| formula | space group | case | method | remark | result |
|---|---|---|---|---|---|
| 10-cation-layer free-standing (110) slab of NaCl-type MgO (Fm-3m) | - | 2×2 in-plane cell, uptake of 1 H₂O per face per 50 Å² | PBEsol on r2SCAN+rVV10 geometries | the same calculation in r2SCAN+rVV10 missed its lab check | surface energy γ (mean of both faces, relative to the crystal and free H2O at 0 K) 1.59 J m-2; adsorption energy per H₂O relative to the bare film (negative if favorable) -2.402 eV |
| substitutional Au on the Pd site in a freestanding pentagonal PdS₂ monolayer | - | - | HSE06 hybrid DFT | such sites, shapes and spins missed their lab check | μ_spin, net, at charge -1 0.0 μ_B; nearest-neighbor distance of the Au atom (to S) in the -1 charge state 2.32 Å; Bader partial charge on the Au atom, cell charge -1 0.21 e |
| gas-phase reaction Al(CH3)3 + SiF(OSiH3)3 → Al(CH3)2F + Si(CH3)(OSiH3)3 | - | second reactant: a molecular model of a fluoride; surface modeled: silica | ωB97X-D3(BJ) | - | newly formed Al–F bond distance in product 1 1.67 Å; MBO(Al–F) for the new bond in the first product 1.06; Hirshfeld stockholder charge on the first product's aluminum atom 0.65 e; interatomic distance R(Si-C) of the newly created bond in the second product 1.84 Å; Si-C Mayer BO (bond formed, product 2) 1.22; Hirshfeld charge q(Si) at the reaction site of product 2 0.57 e |
| amorphous MoO3 with 4.1 OH per nm² (a model of molybdenum's native oxide), carrying the product of Mo(CO)6 → Mo(CO)5* + CO | - | H2 adsorbed, supercell area 1.46 nm², p_gas = 10 Pa | transition-state theory on r2SCAN+rVV10 | not checked against measurements; one patch of a glass that a learned potential made; the precursor's own reaction is doubtful | log10(equilibrium coverage) of the molecularly adsorbed species at 250 °C, as a fraction of sites and with reactions neglected -7.9 |
| gas-phase dissociation NMe2Pr → nPr + NMe2 | - | parent molecule: N,N-dimethylpropylamine | r2SCAN-D4//ωB97X-D3(BJ) | not checked against measurements | BDE at 0 K 2.87 eV |
| gas-phase reaction MnEt(CO)5 → MnEt(CO)4 + CO | - | - | r2SCAN-D4//PBE0-D3(BJ) | this method missed its lab check | bond dissociation enthalpy at 298 K 109.3 kJ/mol |
| gaseous PtO | - | name: platinum monoxide | ωB97X-D3(BJ) | - | ZPE 0.054 eV; vibrational wavenumber in the harmonic approximation 874 cm⁻¹ |
| Ni₂Al₃ | P3̄m1 | randomly distributed substitutional Al on Ni sites, c = 12.0/100 per lattice site, or 30% relative to Ni sites only, static ions, directional average | LDA + Kubo-Greenwood on PBEsol geometries | not checked against measurements; many defects may have changed form on relaxing | residual electrical resistivity 71.0 micro-ohm cm; residual resistivity per unit defect concentration 5.9 μΩ cm per % of sites |
| the reaction CCHCH2CO* → CCHCHCO* + H* on Ru(0001) | - | - | RPBE//rev-vdW-DF2 | not checked against measurements | ΔE_rxn (species adsorbed separately) -0.33 eV |
| gaseous (tert-butylimido)tris(diethylamido)niobium (Nb(NtBu)(NEt2)3) | - | N atom (bonded to C and Nb), isolated molecular species | r2SCAN on r2SCAN+rVV10 geometries | - | net Bader charge of the nitrogen atom in the ground state -1.27 e; N Bader charge (core-hole state, incl. hole charge) -1.14 e |
| elementary step CH₃CH* + * → CH₂CH* + H* on NbSi₂(101̄2) with Si termination | - | - | RPBE//rev-vdW-DF2 | not checked against measurements | ΔE_rxn (species adsorbed separately) 0.01 eV |
| GaN:Cd (P6₃mc) with [Cd] = 9.2×10²⁰ cm⁻³ (2.08% of Ga sites) | - | periodic dopants in the neutral charge state, lattice vectors of the r2SCAN-relaxed undoped host, spin-orbit effects omitted | LAK on r2SCAN geometries | not checked against measurements | penetration of the Fermi level into the valence band of the impurity-free host with as many holes in a uniform negative background 0.133 eV |
| SiO₂ (amorphous, low density) | - | one N2 molecule, bottleneck geometry for a single cell: centre to nearest atom of the empty glass 2.76 Å, ring composition 8 Si and 8 O, shortest guest–glass separation N···O 2.84 Å | transition-state theory on r2SCAN+rVV10 | not checked against measurements; the glass is a bond-switching model; one of the path's saddles is unconfirmed, so the barrier may be too low; the top is approximate, as no saddle converged; uncertain by an order of magnitude or more; a real film may be far more permeable | decimal logarithm of the permeability P (mol m⁻¹ s⁻¹ Pa⁻¹) of that simulation cell in the dilute-gas limit at 25 °C -13.3; decimal logarithm of the permeability P (mol m⁻¹ s⁻¹ Pa⁻¹) of that simulation cell in the dilute-gas limit at 200 °C -13.6; decimal logarithm of the permeability P (mol m⁻¹ s⁻¹ Pa⁻¹) of that simulation cell in the dilute-gas limit at 400 °C -13.7; decimal logarithm of the permeability P (mol m⁻¹ s⁻¹ Pa⁻¹) of that simulation cell in the dilute-gas limit at 900 °C -13.7 |
| amorphous In-Ga-Zn oxide (In:Ga:Zn = 3:1:2) | - | Zn atom (bonded to 5 O; 3.73 Å from the defect) at an O vacancy (charge 0; the missing O was bonded to 2 In, 1 Ga and 1 Zn; nearest metals In at 1.5 Å, In at 1.7 Å, Ga at 2.3 Å, Zn at 2.9 Å and Ga at 3.4 Å) | LAK on r2SCAN geometries | such values missed their lab check; a learned potential made the glass; includes a lasting rearrangement of the glass | electric quadrupole interaction constant C_Q(⁶⁷Zn) 15.1 MHz |
| CNH* -> CN* + H* on γ-TiAl(110) with Al termination | - | - | rev-vdW-DF2 | not checked against measurements | ΔE_rxn (species adsorbed separately) -0.38 eV |
| Cl interstitial in amorphous In-Ga-Zn-O (In:Ga:Zn = 5:1:6) | - | at a site where it rests at charge -1 as a chloride ion, with Cl bonded to Zn at 2.31 Å, Zn at 2.37 Å, In at 2.98 Å, Fermi level at the conduction band minimum, against ½Cl2 | HSE06 hybrid DFT | a learned potential made the glass; not checked against measurements; one site in one model | E_form, charge state -1 -0.66 eV |
| baddeleyite-type hafnium oxide | - | iron at an interstitial site (Feᵢ), defect charge +3, spin moment 3 μ_B, concentration 1·10²⁰ cm⁻³, RTA solution at T = 300 K, neglecting scattering by free electrons and holes | HSE06 (partly with r2SCAN force constants) + T-matrix and Boltzmann transport | the same calculation in r2SCAN missed its lab check on dopants that give free carriers; the defect's scattering is probably a little low; leaves out scattering by the defect's spin or reorientation; the host's anharmonic force constants fit less well than usual | frequency below which phonons contribute 50% of κ_L 2.1 THz; phonon MFP Λ at κ_cum/κ_L = 50% 39 nm |
| indium antimonide (InSb) | F4̄3m | Al_In at the ISF on the (111) plane, q = 0 | r2SCAN (VASP) | - | relaxation volume far from the fault -13.8 Å3 |
| (0001)-oriented β-Si₃N₄ with 6.0 NH₂ and 6.0 NH surface species per nm² | - | band of the antisymmetric C-H stretch of CH3 bonded to N (2 modes per cell) at the reacting site after the step N-H* + SiMe2(NMe2)2 → N-SiMe2(NMe2)* + HNMe2, 1.5 nm² surface cell | r2SCAN+rVV10 | such values missed their lab check in r2SCAN+rVV10; the product may have lower forms | harmonic wavenumber of the lowest mode in the band 3096 cm⁻¹; max. harmonic freq. in the band 3102 cm⁻¹ |
| ordered Hf₀.₅Zr₀.₅O₂ | P1̄ | titanium-on-zirconium substitution (Ti_Zr), atomically ordered alloy | r2SCAN meta-GGA | - | Bader charge of the Ti atom in charge state 0 2.35 e; Bader charge of the Ti atom in charge state -1 2.05 e; Bader charge of the Ti atom in charge state -2 1.73 e |
| the reaction TiF4(g) + 5/2 [AlI3]2(g) + 13/2 H2(g) → Al3Ti(s) + 2 AlF2I(g) + 13 HI(g) | - | - | rev-vdW-DF2 | this method missed its lab check, putting depositions too far uphill | ZPE-uncorrected reaction energy (electronic energies only) 13.43 eV; Δ_rG at 200 °C, p_i = 1 bar for every gas 9.28 eV; Δ_rG at 300 °C, p_i = 1 bar for every gas 8.52 eV; Δ_rG at 400 °C, p_i = 1 bar for every gas 7.78 eV |
| SiH₂SiH₂ adsorbed on Si-terminated MnP-type RhSi(011) (axes b < a < c) | - | - | r2SCAN+rVV10//rev-vdW-DF2 | the same calculation in rev-vdW-DF2 missed its lab check; some starts fell apart, so it may be short-lived | formation energy ΔE_f with respect to gaseous SiH₄ and H₂ -1.72 eV |
| Ge(001) surface with a 2×1 surface unit cell and H termination | - | reaction H* + H* → H2(g) (recombinative desorption; both atoms leave one Ge atom) with both atoms from the first of two neighbouring top atoms that aren't dimerised (GeH-H and GeH-H), 2.56 nm² supercell | transition-state theory on ωB97M-V//r2SCAN+rVV10 with a CCSD(T) cluster correction | r2SCAN+rVV10 missed its lab check on barriers | log10 of the rate coefficient for crossing the barrier, in s⁻¹, at 300 °C -1.8; log10 of the rate coefficient for crossing the barrier, in s⁻¹, at 400 °C 0.5; log10 of the rate coefficient for crossing the barrier, in s⁻¹, at 500 °C 2.2 |
| elementary step RuCl₃* + * → RuCl₂* + Cl* on RuAl(100) with Al termination | - | - | rev-vdW-DF2 | - | length of the breaking Ru-Cl bond in the transition state 3.19 Å; magnitude of the imaginary vibrational wavenumber at the saddle point, slab kept rigid 43 cm⁻¹; total net Bader charge of the adsorbed species in the TS geometry -3.07 e; ZPE correction to E_a,fwd -0.01 eV |